Computed values

amorphous Al2O3 on amorphous In3GaZn2O8, Ga atom (bonded to 4 O at 1.81 to 1.90 Å; 2.5 Å from the defect's centre; 3.3 Å into the amorphous In3GaZn2O8 from the interface) at an O vacancy (charge +2; 2.8 Å into the amorphous In3GaZn2O8 from the interface) in a stack / HSE06 ΔSCF (remark: atoms' shifts narrowly missed their lab check; one small model of the interface; includes a wider rearrangement of the stack; atoms move off their sites) / Ga 2p chemical shift relative to the same atom in the absence of the defect: -0.09 eV
reaction Ru(dmbd)* + O* → Ru(CH3C(CH2)C(CH2)CH2)* + OH* on Ru(10-15), dmbd: 2,3-dimethylbutadiene / RPBE//rev-vdW-DF2 (remark: this method puts whole depositions too far uphill) / ΔE_r (each adsorbed species calculated separately): -0.17 eV
single gas-phase pair of neutral S and In atoms, lowest-energy state found, with respect to the isolated atoms / scalar-relativistic MP2 (remark: not checked against measurements) / interatomic potential at 0.7 Å: 509.2 eV / interatomic potential at 0.8 Å: 303.7 eV / interatomic potential at 0.9 Å: 185.3 eV / interatomic potential at 1 Å: 116.8 eV / interatomic potential at 1.1 Å: 75.58 eV / interatomic potential at 1.2 Å: 49.39 eV
gas-phase reaction GeMe3(NEt2) → GeHMe3 + EtN=CHMe / transition-state theory on r2SCAN-D4//PBE0-D3(BJ) (remark: not checked against measurements) / decadic logarithm of k∞ in s⁻¹ at a temperature of 200 °C: -19.2 / decadic logarithm of k∞ in s⁻¹ at a temperature of 300 °C: -13.5 / decadic logarithm of k∞ in s⁻¹ at a temperature of 400 °C: -9.5
gas-phase reaction [Mg(iPr)2]2 → 2 Mg(iPr)2 / ωB97M(2)//PBE0-D3(BJ) (remark: not checked against measurements) / dissociation enthalpy ΔH at 298 K: 105.4 kJ/mol
dissociative attachment process e + AlH2(SiH3) → H⁻ + AlH(SiH3) in the gas phase / r2SCAN-D4//ωB97X-D3(BJ) (remark: not checked against measurements) / 0 K thermochemical threshold energy: 2.65 eV
amorphous phase of In-Ga-Zn-O with 2:2:1 cation stoichiometry, O atom (bonded to 3 Ga; 3.88 Å from the defect) at interstitial H (charge +1; as a hydroxyl; nearest metals Ga at 2.4 Å, Ga at 2.4 Å, In at 2.9 Å, In at 3.1 Å and Ga at 3.1 Å) / r2SCAN meta-GGA (remark: such values missed their lab check; a learned potential made the glass) / ¹⁷O NMR quadrupolar coupling parameter C_Q: 5.95 MHz / EFG tensor asymmetry: 0.43
Mo self-diffusion along the Σ11 (113)[1-10] symmetric tilt grain boundary in bcc Mo / RPBE (remark: the same calculation in r2SCAN missed its lab check) / activation energy for diffusion along [1-10] (including any defect formation energy): 1.92 eV / activation energy for diffusion along [33-2] (including any defect formation energy): 2.14 eV / activation energy in the easiest direction minus the bulk value: -2.03 eV
La on Ta's site in amorphous Ta4N5, mean over sites / RPBE on r2SCAN geometries (remark: not checked against measurements; a learned potential made the glass) / site-substitution energy against elemental bulk La and Ta: 0.08 eV
the sublimation 2 Be(BH4)2(s) → Be2B4H16(g), chain structure, space group I41cd, 8 formula units per primitive cell / rev-vdW-DF2 (remark: this method missed its lab check on differences between like compounds) / Δ_subE_ZPE: -7.0 kJ/mol
ZnO, N incorporated on the O sublattice, charge +1, spin 1, about C1 symmetry, nucleus: Zn with 3 O at 1.93 to 1.96 Å and 1 N at 2.01 Å, 2.01 Å from the atom with the most spin, mean of 2 alike / DD-PBE0 on HSE06 geometries (remark: this charge is never the stable one; the sign means little, as η is near 1) / C_Q(⁶⁷Zn): 10.9 MHz
gas-phase dissociation SnMe(OH)3⁺ → SnMe(OH)2⁺ + OH / ωB97M-V//ωB97X-D3(BJ) (remark: not checked against measurements) / ΔE_diss(0 K): 1.15 eV
GeS2 (amorphous), one Ar atom, guest in the most stable position of one cell, its centre 3.77 Å from the nearest atom of the empty glass, nearest guest–host pair Ar–S at 3.76 Å / r2SCAN on r2SCAN+rVV10 geometries (remark: not checked against measurements; a learned potential made the glass) / gas insertion energy E_ins (w.r.t. the free gas, negative for binding): -0.08 eV
NO2 on α-cristobalite SiO2(101) with 4.9 single silanols per nm², associative (non-dissociative) adsorption at 0.61 nm⁻² / HSE06-D3//r2SCAN+rVV10 (remark: the same calculation in r2SCAN+rVV10 missed its lab check) / E_ads (negative for stable adsorption): -0.24 eV
interstitial Se inside the layer in free-standing monolayer WSe2 (2H) under 4% biaxial tension / HSE06 hybrid DFT (remark: the same atoms are lower as another defect; not checked against measurements) / uncharged defect formation energy with solid selenium as the reservoir: 3.86 eV / E^f(q = 0) at the W-rich limit: 4.76 eV / E^f(q = 0) at the Se-rich limit: 3.86 eV
Nb (space group Im-3m), free-standing 1.52 nm diameter [100] nanowire, 33 atoms per repeat / PBEsol on rescaled r2SCAN geometries (remark: functionals differ widely on its moments; its moments gain little, and may vanish with more k-points) / maximum magnetic moment per atomic site: 0.00 μ_B
ZnF2 (110) surface, ligand transfer F* + SiCl2(CH3)2 → Cl* + SiFCl(CH3)2, which hands Cl to a top Zn atom (originally bonded to 5 F), periodic surface cell, 1.65 nm² in area / HSE06-D3(BJ)//r2SCAN+rVV10 (remark: r2SCAN+rVV10 missed its lab check on barriers) / energy barrier from the adsorbed state: 0.87 eV / transition-state energy vs. reactants at infinite separation: -0.18 eV / barrier for the reverse step, starting from the adsorbed products: 0.79 eV / E_a,overall (largest rise from any state to a later one, incl. desorption): 0.87 eV
Pca2_1 HfO2:Sn with 3.12% Sn on the cation sublattice and 3.12% uncompensated O vacancies on the O sublattice, cell and ions relaxed to zero stress, single Hf31SnO62 SQS cell / DFT-LDA (remark: not checked against measurements) / average clamped static dielectric constant: 21.8 / tr(ε_∞)/3: 5.50 / ε_aa(0) at fixed strain, a being the long axis: 19.7 / b-axis static k value at fixed strain: 23.2 / static dielectric tensor component ε_33 at fixed strain, with 3 along the polar axis c: 22.6
reaction Ni(iPr-amd)* → Ni(CH3CH(CH3)NC(CH2)NCH(CH3)CH3)* + H* on Ni/Si-terminated NiSi(111), iPr-amd: N,N'-diisopropylacetamidinate / optB88-vdW//rev-vdW-DF2 (remark: this method puts whole depositions too far uphill) / ΔE_r (each adsorbed species calculated separately): 0.09 eV
gas-phase ion-pair formation e⁻ + SnMe3(NMe2) → SnMe2(NMe2)⁺ + CH3⁻ + e⁻ / B2GP-PLYP-D3(BJ)//ωB97X-D3(BJ) (remark: not checked against measurements) / 0 K thermochemical threshold energy: 8.73 eV
gaseous Ge(SiCl3)Cl3⁻, doublet, anion of: trichloro(trichlorosilyl)germane / ωB97X-D3(BJ) / internuclear separation R(Ge–Si): 2.393 Å / shortest centre–ligand Ge–Cl bond distance: 2.212 Å / longest centre–ligand distance r_max(Ge–Cl): 2.351 Å / smallest Cl–Ge–Cl bond angle: 102 deg / θ_max(Cl–Ge–Cl): 154 deg / min ∠Cl-Ge-Si: 94 deg
antipolar Pbca phase of HfO2 with 6.25% cation-site Y and 3.12% anion-site F substitution, cell and ions relaxed to zero stress, single Hf30Y2O62F2 SQS cell / r2SCAN+rVV10 / mean atomic charge of Y from Bader analysis: 2.26 e / mean atomic charge of Hf from Bader analysis: 2.73 e / mean atomic charge of O from Bader analysis: -1.37 e / mean atomic charge of F from Bader analysis: -0.82 e
amorphous phase of In-Ga-Zn-O with 1:3:6 cation stoichiometry, Zn atom (bonded to 4 O at 1.90 to 2.03 Å), defect-free, melt-quenched sample 1 / HSE06 on r2SCAN geometries (remark: such values missed their lab check; a learned potential made the glass) / C_Q(⁶⁷Zn): -13.0 MHz
reaction MoI* + H* → Mo* + HI* on Si-terminated Mo3Si(110) / rev-vdW-DF2 (remark: this method puts whole depositions too far uphill) / ΔE_r (each adsorbed species calculated separately): 1.71 eV